Crystal, Space group, System, Functional, Remark, Substitution energy [eV]
Nb4AsP3, "Pmm2, no. 25", "titanium substitutional on niobium (site 1 of 6), 1 of 16 replaced", HSE, doubtful: it includes the strain energy of another functional's geometry, -0.02
BaPt4B4, "I4/m, no. 87", "carbon substitutional on boron, 1 of 12 replaced", r²SCAN, -, 2.49
KTaO3, "C2/c, no. 15", "barium substitutional on potassium, 1 of 8 replaced", GGA-PBEsol, -, -1.13
Ga3Al2P4Sb, "Cm, no. 8", "magnesium substitutional on aluminum (next to 4 P), 1 of 6 replaced", SCAN+rVV10, doubtful: it includes the strain energy of another functional's geometry, 0.49
TaWMoP3, "R3, no. 146", "titanium substitutional on tantalum, 1 of 4 replaced", GAM, -, -0.41
Na2UO4, "Pbam, no. 55", "calcium substitutional on sodium, 1 of 8 replaced", HSE, -, -1.99
Pd2In3, "P-3m1, no. 164", "tin substitutional on palladium, 1 of 12 replaced", r²SCAN+rVV10, doubtful, 2.28
L12 NbRu3, -, "aluminum substitutional on ruthenium, 1 of 24 replaced", MACE-MPA-0 (machine-learned potential), -, -1.06
TaWGeSi3, "P4mm, no. 99", "niobium substitutional on tungsten, 1 of 4 replaced", r²SCAN, -, -0.69
In4TeS3, "Pm, no. 6", "bismuth substitutional on tellurium, 1 of 4 replaced", LDA, doubtful: it includes the strain energy of another functional's geometry, 1.42
CaMgGe, "P4/nmm, no. 129", "arsenic substitutional on germanium, 1 of 8 replaced", SevenNet-l3i5 (machine-learned potential), -, -0.88
perovskite-type CdGeO3, -, "bismuth substitutional on germanium, 1 of 8 replaced", HSE, -, 3.77
tetragonal SrTiO3, "I4/mcm, no. 140", "calcium substitutional on titanium, 1 of 8 replaced", r²SCAN, -, 7.31
CdI2-type SiS2, P-3m1, "Te substituting for S, 1 in 48", HSE06+D3(BJ), -, 1.83
Ca2Cu4ZnGe3, P-4m2, "Ga substituting for Zn, 1 in 4", HSE, -, -0.25
TlCu2InCl6, "R-3, no. 148", "titanium substitutional on indium, 1 of 4 replaced", r²SCAN, "doubtful: the run may have ended in a false, metastable or unconverged electronic or spin state", -1.90
Ge2Bi2Te5, "R3m, no. 160", "indium substitutional on germanium (site 2 of 2), 1 of 8 replaced", r²SCAN, doubtful: it includes the strain energy of another functional's geometry, -0.49
La6Sb5Se, C2/m, "Y substituting for La (site 1 of 2), 1 in 18", LDA, doubtful: it includes the strain energy of another functional's geometry, 0.24
Mg2Cu3Ge, P63/mmc, "Cd substituting for Mg, 1 in 12", r²SCAN, -, 0.58
AgInSe2, "R-3m, no. 166", "cobalt substitutional on indium, 1 of 7 replaced", r²SCAN+rVV10, -, 1.31
Ca2PdIn, P4/mmm, "Cd substituting for In, 1 in 8", SevenNet-0 (machine-learned potential), -, 0.20
IrIn3, "P42/mnm, no. 136", "germanium substitutional on indium (8-fold site), 1 of 24 replaced", HSE, -, 0.91
orthorhombic MgSiN2, Pna21, "Ge substituting for N (site 2 of 2), 1 in 16", HSE, -, 7.01
Mg2Sc6O, Fm-3m, "Li substituting for Mg, 1 in 8", HSE, doubtful: it includes the strain energy of another functional's geometry, 0.82
Fe6Co5Pt, "P-3m1, no. 164", "nickel substitutional on iron (next to 8 Co and 6 Fe), 1 of 18 replaced", PET-OMat-S (machine-learned potential), -, 0.16
lonsdaleite Ge, -, "lead on a lattice site, 1 of 48 replaced", r²SCAN, -, 0.88
rutile-type IrO2, -, "ruthenium substitutional on iridium, 1 of 8 replaced", r²SCAN, doubtful, -0.83
HfNi2Si2, "I4/mmm, no. 139", "tin substitutional on silicon, 1 of 10 replaced", HSE, doubtful: it includes the strain energy of another functional's geometry, 2.01
CrTi2Ge2, "P4/mbm, no. 127", "tungsten substitutional on titanium, 1 of 12 replaced", GGA-PBEsol, -, 1.83
In3Ga3As2Sb4, Pmm2, "Al substituting for Ga (site 1 of 3), 1 in 6", r²SCAN, -, -0.07
RbKAg2Te2, "P-3m1, no. 164", "manganese substitutional on silver, 1 of 8 replaced", HSE, doubtful: it includes the strain energy of another functional's geometry, 0.96
HfMoSi, P31m, "W substituting for Mo, 1 in 9", MS-PBEl, doubtful: it includes the strain energy of another functional's geometry, 0.33